- substitutional F on the O site in amorphous In-Zn-O (In:Zn = 5:1), mean over sites, EF = Ec, versus ½F2 and ½O2: DD-PBE0 (remark: a learned potential made the glass; not checked against measurements; some sites trap no further electrons; some of its traps are shallow in r2SCAN, and may ionise in a larger cell) formation energy (charge -1) 0.45 eV
- clean (0001) face of Al2O3 in the alpha phase, Cl atom (bonded to O of the surface) of reacted Cl2 (split into Cl (on O) and Cl (on Al)), at a coverage of 0.73/nm²: r²SCAN ΔSCF on r²SCAN+rVV10 geometries (remark: its lab check passed, but had no case like this; other products may be lower; less sure, as electrons probably drifted into a level that the hole pulls down) core-level Cl 2p3/2 binding energy (from the vacuum level of the adsorbate-free surface, calibrated to one measured line) 205.30 eV
- Mo(110) (clean surface), C atom (bonded to H and 2 C, and to Mo of the surface; C-C 1.44 to 1.46 Å, C-surface Mo 2.46 Å) of intact adsorbed PhSH, at a coverage of 0.89/nm²: r²SCAN on r²SCAN+rVV10 geometries (remark: at best metastable, as a reacted form is lower) Bader charge of C (ground state) -0.26 e, Bader charge of C (with the core hole, counting its charge) -1.24 e, adsorbate's gain of Bader electrons with the core hole (which overstates the charge transfer) 0.85
- amorphous InGaZnO4 generated with a cooling rate of 3 K/ps, O atom (bonded to 1 In, 1 Ga and 2 Zn at 1.88 to 2.23 Å), sample 1, generated by quenching, no defect introduced: LAK on r²SCAN geometries (remark: such values missed their lab check; a learned potential made the glass) quadrupole coupling C_Q of ¹⁷O -2.20 MHz
- amorphous ternary oxide containing indium and zinc in a mole ratio of 1 to 3, O atom (neighbours Zn at 1.96 Å (which has 4 O), Zn at 2.01 Å (4 O), Zn at 2.04 Å (4 O), In at 2.27 Å (5 O); 2.68 Å from the defect) at interstitial H (charge 0; as H on metal; nearest metals Zn at 1.7 Å, Zn at 2.1 Å, Zn at 2.8 Å, Zn at 3.0 Å and Zn at 3.1 Å): r2SCAN (remark: a learned potential made the glass; the structure isn't a minimum in HSE06; this form is never the stable one in HSE06) net s spin on the atom (in its PAW sphere) 0.003 electrons, net p spin on the atom (in its PAW sphere) 0.068 electrons
- gaseous GeF2Cl2, name: dichlorodifluorogermane: ωB97M-V//ωB97X-D3(BJ) (remark: not checked against measurements) adiabatic ionization energy 12.08 eV, vertical electron affinity 0.30 eV, adiabatic electron affinity 1.90 eV, anion vertical detachment energy 3.71 eV
- Pt(MeCp)(CH3)3 adsorbed on Si-terminated PtSi(011) (axes b < a < c): detailed balance with unit sticking on optB88-vdW//rev-vdW-DF2 (remark: the same calculation in rev-vdW-DF2 missed its lab check on binding energies) log10 of the desorption rate constant in s⁻¹ (200 °C) 7.0, log10 of the desorption rate constant in s⁻¹ (300 °C) 8.9, log10 of the desorption rate constant in s⁻¹ (400 °C) 10.2
- SiI4 on bare TiO2 anatase (101), molecular adsorption, coverage 0.86 nm⁻²: r²SCAN+rVV10 (remark: at best metastable, as a reacted form is lower in r2SCAN+rVV10) deformation energy of the surface 1.62 eV, deformation energy of the adsorbate 2.20 eV, interaction energy of the deformed adsorbate and surface -4.95 eV, nonlocal dispersion term of the adsorption energy -0.71 eV, zero-point energy change on adsorption 0.02 eV, highest harmonic wavenumber of the adsorbate 732 cm-1
- KNbO3(001) thin-film capacitor (polar tetragonal P4mm phase) with VN(001) electrodes at zero bias (short circuit), 17 cation planes thick, ending in NbO2, rock-salt VN strained to fit the film, abrupt single-domain model: RPBE on r²SCAN+rVV10 geometries (remark: not checked against measurements; sensitive to the k-mesh; carriers spilled into the film in r2SCAN+rVV10, so barriers and fields reflect a pinned band edge, not the interface) out-of-plane electric field in the film (negative if it opposes the polarization) -0.1 MV/cm
- diamond-cubic Ge (Fd-3m), Mn on Ge's site, net spin 3 μB at charge 0 and 4 μB at charge -1: DD-r²SCAN (remark: may be a broken-symmetry spin state; depends on the cell's size; such values missed their lab check) relaxation energy (charge 0, from the geometry of charge -1) 0.03 eV, Huang Rhys factor (charge 0, from the geometry of charge -1) 4.1, effective phonon energy (charge 0, along the 0/-1 configuration coordinate) 8 meV, relaxation energy (charge -1, from the geometry of charge 0) 0.04 eV, Huang Rhys factor (charge -1, from the geometry of charge 0) 4.3, effective phonon energy (charge -1, along the 0/-1 configuration coordinate) 10 meV
- NiSi(010) surface without adsorbates (Pnma indexing, shortest axis b), etch step CH3Cl(g) → CH3 (on 1 Si) + Cl (on 1 Si) (CH3Cl breaking its C-Cl bond), surface area of 1.13 nm² per cell: r²SCAN+rVV10 (remark: a structure isn't fully relaxed; the surface is metastable, as it has a lower form) zero-point correction to the activation barrier (from the adsorbed state) -0.08 eV, zero-point correction to the transition-state energy (relative to the separated reactants) -0.05 eV
- first intermediate in the aqueous cleavage of the Ti-N bond of Ti(OH)3-NHTi(OH)3 (a cluster model of the oxidised surface of a nitride of Ti) by oxalic acid, 3 further explicit waters, etchant at 1 mol/L, a path on which the metal first binds the new group; at this point: with the bond whole and a new group other than water on the metal: ωB97M-V/SMD//B3LYP-D4 Ti-N Wiberg bond order (bond to the leaving group) 0.41, intrinsic atomic orbital charge on the central Ti 1.39 e, intrinsic atomic orbital charge on the leaving N -0.94 e
- zinc-blende ZnS(110), with one H2S for each top Zn, a third of them split into SH and H, surface S atom (bonded to 4 Zn; 3.8 Å below the surface's top heavy atom): r²SCAN ΔSCF on r²SCAN+rVV10 geometries (remark: its lab check passed, but had no case like this; the surface is metastable, as it has a lower form) core-level S 2p3/2 binding energy (from the vacuum level, calibrated to one measured line) 166.49 eV, core-level S 2p3/2 binding-energy shift (relative to the substrate's own line) 0.12 eV, initial-state part of the S 2p3/2 shift (relative to the substrate's own line) 0.05 eV, final-state (screening) part of the S 2p3/2 shift (relative to the substrate's own line) 0.07 eV
- Ta substituting for Cu at the (101)[010] symmetric tilt grain boundary in θ-CuAl2, substituting for Cu on the boundary plane, one solute atom per 0.92 nm²: r2SCAN (remark: not checked against measurements; a lower structure of the clean boundary exists) segregation energy from a substitutional site in bulk CuAl2 (negative if bound) -0.41 eV
- gas-phase dissociation of the loosely bound SiF3(SH)⁻ complex into SiF2(SH)⁻ and F: ωB97M-V//ωB97X-D3(BJ) (remark: not checked against measurements) dissociation energy at 0 K 4.44 eV
- magnesium- and tantalum-codoped wurtzite GaN, with 25% and 12.5% of cation sites occupied, respectively, cell and ions relaxed to zero stress, single Ga30Mg12Ta6N48 SQS cell: r²SCAN+rVV10 mean Bader charge of Ga 1.65 e, mean Bader charge of Ta 2.50 e, mean Bader charge of Mg 1.70 e, mean Bader charge of N -1.76 e